Calculated properties

1. As2K2Pd in Cmcm, no. 63: DFT-PBE (remark: without LO-TO splitting) highest Γ-point phonon frequency 276 cm-1